DFT results

Compound; System; Theory; Mean bond distance of the stretching bonds [Å]; Bond-parallel Cartesian force constant k_∥ between the two bonded atoms [eV/Å²]; Hydrogen-bonding distance H···F/O [Å]
α-Al₂O₃(0001) (hydroxylated, bridging OH: 15.3 nm⁻²); band of the O-H stretch of hydrogen-bonded OH bonded to two Al (2 modes per cell) at the reacting site before the step O-H* + (O)2MoF4* → (O)3MoF3* + HF (earlier: MoF6 binds at O-H and loses F as HF, then the grafted group loses F as HF to another O-H), 1.4 nm² cell; r2SCAN+rVV10; 0.968; 45.8; 1.91